Calculated properties

* a-InGaZnO4 at a low density of 5.53 g/cm³, Zn atom (bonded to 3 O at 1.82 to 2.06 Å), defect-free, quenched sample 2: HSE06 on r²SCAN geometries (remark: such values missed their lab check; a learned potential made the glass) C_Q (e²qQ/h) of ⁶⁷Zn -53.3 MHz
* Ru(acac)2(CO) adsorbed on Ru(10-15), acac: acetylacetonate: RPBE//rev-vdW-DF2 (remark: the same calculation in rev-vdW-DF2 missed its lab check) ΔEf [Ru(s), CH4(g), H2O(g), H2(g) reference] 13.14 eV
* rearranged form of amorphous SiO2 with free OH, after adsorbing 5.5 HCl per nm², removal of one surface atom as SiCl4(g), 1.45 nm² cell: RPBE//r²SCAN+rVV10 (remark: not checked against measurements; a rebuilt layer, which a real surface needn't reach; an upper bound; one patch of a glass that a learned potential made) removal energy of the most easily removed site found, with surface species providing any ligands 0.18 eV
* monoclinic HfO2 (space group P21/c), interstitial Au, in its lowest form at each charge: HSE06 (remark: not checked against measurements) relaxation volume for q = +1, EF at the VBM 11.7 Å^3, relaxation volume at charge +1, Fermi level at the bottom of the conduction band 11.7 Å^3, rate of change of the formation energy with equibiaxial tensile strain in (001), charge +1, Fermi level at the top of the valence band -214 meV/%, strain coefficient of the formation energy for uniaxial stress along [100], tension positive, charge state q = +1, EF = VBM -41 meV/%
* RuO4 on the fully Si–CH3 terminated Si(111) surface, coverage 0.87 per nm², intact: RPBE-D3//r²SCAN+rVV10 (remark: not checked against measurements; the gap nearly closes, so it's sensitive to the cell and method; at best metastable, as a reacted form is lower in r2SCAN+rVV10) binding energy to the surface (negative if bound) -0.58 eV